Computed values

[PBEsol] low-cristobalite SiO2(101) (single-silanol coverage: 4.9 nm⁻²), band of the torsion of OH bonded to Si (the 3rd highest in wavenumber of 3 such; one mode per cell) at the reacting site after the step O-H* + SiMe2(NMe2)2 → O-SiMe(NMe2)2* + CH4, 1.6 nm² surface cell (remark: not checked against measurements; the product may have lower forms; less sure, as it couples to atoms that were held; rough, from few k-points): infrared band strength per cell, summed over the two in-plane axes = 140 km/mol
[rev-vdW-DF2] Si(100)-(2×1) with coadsorbed NH2 and H (one pair per dimer, all NH2 along one edge of the dimer row), band of the rock of NH2 bonded to Hf and Si (one mode per cell) at the reacting site after the step N-H* + HfCl4 → N-HfCl3* + HCl, 1.2 nm² surface cell (remark: not checked against measurements; the product may have lower forms): infrared intensity I⊥ (per cell, field perpendicular to the surface plane) = 0.0 km/mol